Zn7Fe (Fm-3m, cubic) was studied in WC, where its density of states within about 0.2 eV of the Fermi level equals 0.338 states/eV per atom, its spin polarisation near the Fermi level equals -25.39 % and its largest spin moment on one atom equals 1.900 μB.
cubic Laves phase uranium dialuminide was studied in optB88-vdW, where its density of states within about 0.2 eV of the Fermi level equals 1.734 states/eV per atom, its spin polarisation near the Fermi level equals 31.01 % and its largest spin moment on one atom equals 2.004 μB.
Within SOGGA, Nb5Mn4Cu (P4/mmm) is found to have a density of states within about 0.2 eV of the Fermi level of 0.478 states/eV per atom.
Within MS2, Ba2Au4CuGe3 (P-4m2) is found to have a density of states within about 0.2 eV of the Fermi level of 0.407 states/eV per atom.
Within PBEsol, Al4CuCo2Pt (R-3m, rhombohedral) (keeping the NiCo2CuAl4 lattice) is found to have a density of states within about 0.2 eV of the Fermi level of 0.301 states/eV per atom.
Within LDA, Ga3PdY4 (Imm2, orthorhombic) is found to have a density of states within about 0.2 eV of the Fermi level of 0.803 states/eV per atom.
IrFe3 (P63/mmc, hexagonal) (under biaxial strain of +3% in the (0001) plane, other dimensions fixed) was studied in WC, where its density of states within about 0.2 eV of the Fermi level equals 1.346 states/eV per atom.
Fe2PtAu3Ir2 (Pmmm) (+0.8% biaxial strain in the (010) plane) was studied in r2SCAN, where its density of states within about 0.2 eV of the Fermi level equals 0.685 states/eV per atom, its spin polarisation near the Fermi level equals -48.50 % and its largest spin moment on one atom equals 3.441 μB.
Within MN12-L, Ta3Pd (Cmmm) is found to have a density of states within about 0.2 eV of the Fermi level of 0.925 states/eV per atom and a mean Fermi velocity of 4.101 10⁵ m/s.
Within r2SCAN, Sn2ZnSr (Cmcm, orthorhombic) (keeping the SrAuSn2 lattice) is found to have a density of states within about 0.2 eV of the Fermi level of 0.299 states/eV per atom.
CuNi4La2Si3 (P-4m2, tetragonal) (-0.5% biaxial strain parallel to (110)) was studied in LDA, where its density of states within about 0.2 eV of the Fermi level equals 0.704 states/eV per atom.
Ag6Pt (I4/mmm, tetragonal) (keeping the NiAg6 lattice) was studied in HISS, where its density of states within about 0.2 eV of the Fermi level equals 0.221 states/eV per atom.
Within r2SCAN, Ga2AgRh4Fe (P4/mmm, tetragonal) is found to have a density of states within about 0.2 eV of the Fermi level of 0.411 states/eV per atom, a spin polarisation near the Fermi level of -31.88 % and a largest spin moment on one atom of 3.398 μB.
Within PBEsol, Cu3RhTiHf (P4mm, tetragonal) is found to have a density of states within about 0.2 eV of the Fermi level of 0.603 states/eV per atom, a spin polarisation near the Fermi level of 7.94 % and a largest spin moment on one atom of 0.081 μB.
Nb2Ta (Cmmm, orthorhombic) was studied in r2SCAN-L, where its density of states within about 0.2 eV of the Fermi level equals 1.487 states/eV per atom.
Nb2GeSe2 (R-3m, rhombohedral) (uniaxial [1-100] strain of -3.6%, laterally clamped) was studied in OFR2 (remark: doubtful: the average over energy may be far from the value at the Fermi level itself, and can even change the other way), where its density of states within about 0.2 eV of the Fermi level equals 0.595 states/eV per atom.